{"formula": "Al5Sb3Po3", "sg": "Pmm2", "xc": "r²SCAN + SOC", "valence spin splitting [meV]": 57, "valence spin splitting coefficient α [eV Å]": 0.96, "conduction spin splitting [meV]": 79, "conduction spin splitting coefficient α [eV Å]": 1.5}
{"formula": "orthorhombic BaCu2S2", "xc": "r²SCAN + SOC", "valence spin splitting [meV]": 0.00, "valence spin splitting coefficient α [eV Å]": 0.00, "conduction spin splitting [meV]": 0.00, "conduction spin splitting coefficient α [eV Å]": 0.00}
{"formula": "zinc orthoborate (Zn3(BO3)2)", "sg": "C2/c, monoclinic", "xc": "r²SCAN + SOC", "valence spin splitting [meV]": 0.00, "valence spin splitting coefficient α [eV Å]": 0.00, "conduction spin splitting [meV]": 0.00, "conduction spin splitting coefficient α [eV Å]": 0.00}
{"formula": "C12H14BrCuN2", "sg": "P-1, triclinic", "xc": "r²SCAN + SOC", "valence spin splitting [meV]": 0.00, "valence spin splitting coefficient α [eV Å]": 0.00, "conduction spin splitting [meV]": 0.00, "conduction spin splitting coefficient α [eV Å]": 0.00}